PBEsol+DMFT predicts that Cu_Co in tetragonal strontium vanadium cobalt phosphide (SrVCoP2) (I-4m2) (1 in 5) has a largest lasting magnetic moment of any d shell in the paramagnetic regime of 0.722 Bohr magnetons and an instantaneous d-shell moment (maximum over sites) of 2.001 Bohr magnetons.
HSE06 gives a neutral Ag interstitial in LiAgCl2 (P-4m2) (32-atom cell) a calculated width of the largest electronic gap close to E_F of 2.471 eV, a calculated HOMO-LUMO gap of 0.676 eV, a total magnetic moment per cell of 1 Bohr magnetons and a highest spin magnetic moment among all atomic sites of 0.132 Bohr magnetons.
HSE06 gives the (110) surface of monoclinic vanadium nickel germanide (VNiGe) (P2_1/m) (11.3 Å film) an E_vac − E_F of 4.1 eV.
r2SCAN+rVV10+SOC predicts that Ir_Ta (13-fold site) in tetragonal tantalum selenide (Ta2Se) (P4/nmm) (1 in 16) has a DOS near E_F (about ±0.4 eV) of 0.504 states/eV per atom.
r2SCAN predicts that Zn_Cd[0] (site 2 of 3) in triclinic cadmium mercury zinc telluride (Cd3Hg2ZnTe6) (P1) (36-atom cell, from the pure elements) (remark: doubtful: it includes the strain energy of another functional's geometry) has a defect formation enthalpy ΔH_f of -0.1 eV.
HSE06 gives tetragonal Ga2AlPSb2 (I-4m2) a calculated width of the largest electronic gap close to E_F of 1.135 eV and a calculated HOMO-LUMO gap of 1.135 eV.
RPA@r2SCAN predicts that TeS2 (C2) (remark: doubtful: the cell and its end members may not have kept one structure) has a mixing energy relative to S and Te in the P3221 structure of 12.24 meV/atom.
TM gives Bi_Si (site 3 of 5) in 15R-SiC (1 in 20) (remark: doubtful: it includes the strain energy of another functional's geometry) a substitutional energy of 6.4 eV.